With GGA-PBEsol, we obtain for the band of the symmetric Ge-H stretch of GeH3 bonded to Ge (one mode per cell) at the reacting site after the step GeH4(g) → GeH3* + H* (at neighbouring atoms of two dimers in one row (bare Si and bare Ge)) on silicon (001) (clean, 2x1 reconstruction) (2.4 nm² cell) (remark: the product may have lower forms) a ν̃_harm of 2070 cm-1.
With GGA-PBEsol, we obtain for the band of the Si-O stretch of OH bonded to Si (mixed with the motion of the slab's own bonds; 2 modes per cell) at the reacting site after the step O-H* + O-SiMe2(NMe2)* → (O)2SiMe2* + HNMe2 (earlier: SiMe2(NMe2)2 binds at O-H and loses NMe2 as HNMe2) on OH-terminated amorphous SiO2 (4.1 OH nm⁻²) (1.5 nm² cell) (remark: such values missed their lab check in r2SCAN+rVV10; one small patch, and a learned potential made the glass; the product may have lower forms) an intensity-weighted mean harmonic frequency of 966 cm-1.